Calculated properties

Task: estimate the RPBE on r2SCAN+rVV10 geometries result for a shorted FeCAP made of (001)-oriented Pca21 Hf0.5Zr0.5O2 and W(110) electrodes (8 cation planes thick, ordered alloy, bcc W strained to fit the film, abrupt single-domain model, polarization counted from cubic fluorite, with 1/2 O removed and 1/2 N added for each outermost cation at its top interface) (remark: not checked against measurements; such voltages were far off in lab checks, mostly with the wrong sign).
Answer: (φn^top − φn^bottom)/e at zero displacement field -0.30 V

Task: estimate the TASK on r2SCAN+rVV10 geometries result for a shorted capacitor of polar (Pca21) Hf0.5Zr0.5O2 (001) between Ti-ended TiN(111) electrodes (8 cation planes thick, ordered alloy, rock-salt TiN strained to fit the film, abrupt single-domain model, polarization counted from cubic fluorite, with 1/2 N added for each outermost cation at its top interface) (remark: not checked against measurements; a band edge is near the Fermi level in r2SCAN+rVV10, so carriers may spill into the film; electrons in the film probably pin an interface's barrier; such voltages were far off in lab checks, mostly with the wrong sign).
Answer: (φn^top − φn^bottom)/e at zero displacement field 0.07 V